Calculated properties

## CmH₂I in R3̄m, rhombohedral
HSE06 results
calculated least direct gap: 3.00 eV
calculated band gap with spin-orbit coupling: 2.42 eV

## La₂GaSi in Amm2, orthorhombic
r2SCAN results
energy of formation: -0.78 eV per atom

## Tl₂HfSb₂O₆ in C2/m, monoclinic
r2SCAN + SOC results
valence spin splitting: 0.00 meV
valence spin splitting coefficient α: 0.00 eV Å
conduction spin splitting: 0.00 meV
conduction spin splitting coefficient α: 0.00 eV Å

## NaCdAs in Pnma, orthorhombic
r2SCAN results
elastic constant (C44): 24.5 GPa
elastic constant (C55): 25.0 GPa
elastic constant (C66): 13.9 GPa

## Au₅Ga₂Bi₂ in P1̄, triclinic
r2SCAN results
states at the Fermi level per eV per atom of its element (Au 5d): 0.085
states at the Fermi level per eV per atom of its element (Ga 4s): 0.073
states at the Fermi level per eV per atom of its element (Ga 4p): 0.38
states at the Fermi level per eV per atom of its element (Bi 6s): 0.019
states at the Fermi level per eV per atom of its element (Bi 6p): 0.69

## TaNb14Zn in P4/mmm
r2SCAN results
states at the Fermi level per eV per atom of its element (Ta 5d): 0.81
states at the Fermi level per eV per atom of its element (Nb 4d): 1.03
states at the Fermi level per eV per atom of its element (Zn 3d): 0.037

## Ta3AsP6O24 in R3
r2SCAN shifted to the HSE06 gap results
refractive index at 589 nm (across c): 1.81
refractive index at 589 nm (along c): 1.80

## Ba2InSnO6 in Fm-3m
r2SCAN results
colour CIELAB (L*): 28
colour CIELAB (a*): -1
colour CIELAB (b*): -11
colour CIELAB (C*): 11

## W2OF8 in P1
HSE06 results
sizes of the largest moments within atomic spheres (W): 0.31 μB

## Ba2Pd2Pt in Immm
r2SCAN results
states at the Fermi level per eV per atom of its element (Ba 5d): 0.13
states at the Fermi level per eV per atom of its element (Pd 4d): 0.18
states at the Fermi level per eV per atom of its element (Pt 5d): 0.30

## InGaSnF₆ in P3m1, trigonal
r2SCAN+rVV10 shifted to the HSE06 gap results
refractive index at 589 nm (across c): 1.87
refractive index at 589 nm (along c): 1.81

## Li₂AuNpO₆ in C2/m, monoclinic
r2SCAN results
electron density of states mass: 7.8 m_e
effective density of conduction states at 300 K: 5.5e+20 per cm³
distance to the next conduction band: 0.00 eV
hole mass: 1.7 m_e
hole density of states mass: 3.1 m_e
effective density of valence states at 300 K: 1.4e+20 per cm³